First-principles data

Calculations on CoV2S6 (space group C2/m) (on the lattice of MnV2S6) with LDA yield a magnetic moment of 0.05 μ_B/atom.

Calculations on CuBiOTe (space group P4/nmm, No. 129) (+0.75% strain applied along the [100] axis) with HSEsol+SOC yield an average volume per atom of 18.9 Å^3/atom.

With TASK, we obtain for Ba2FeTaO6 (space group Fm-3m, No. 225) (remark: not the ground state) a computed energy gap of 1.77 eV.

Calculations on ZrNbMoN3 (space group P-3m1, No. 164) with SevenNet-l3i5 (machine-learned potential) yield a bulk modulus B0 of 288 GPa.